Computed values

DFT (r2SCAN) run on tetragonal NbRu2Pt [P4/mmm, tetragonal], shear strain of +3.38% between the [100] and [001] directions finished: lowest zone-center optical phonon frequency (negative if imaginary) = 114.3 cm⁻¹
DFT (r2SCAN) run on rhombohedral YPdCu4 [R3m, rhombohedral], at the lattice parameters of YPdAu4 finished: lowest zone-center optical phonon frequency (negative if imaginary) = -43.83 cm⁻¹
r2SCAN+D3(BJ) run on PdNiTe4 [P2/m] finished: lowest zone-center optical phonon frequency (negative if imaginary) = 72.69 cm⁻¹
hybrid DFT (HSE06) run on tetragonal BaCa2Mg [P4/mmm, tetragonal] finished: lowest zone-center optical phonon frequency (negative if imaginary) = 54.82 cm⁻¹